Simulation summary

Within AMSET without the carriers' screening of phonons (r²SCAN's bands fitted to HSE06's, with spin-orbit coupling), Cd2Si2AsP3 in C2 is found to have a polar optical phonon (POP) fraction of intrinsic electron scattering at 300 K of 93 %, an n-type power factor anisotropy at 300 K (AMSET, best-axis peak over worst-axis value at the same doping) of 1.8, a maximum n-type power factor along the best axis at 300 K (AMSET) of 8.3 μW/(cm K²), an electrical conductivity at an electron concentration of 10¹⁹ cm⁻³ and 300 K (AMSET) of 217 S/cm and an electron mobility at n = 10¹⁹ cm⁻³ and 300 K (AMSET) of 135 cm² V⁻¹ s⁻¹.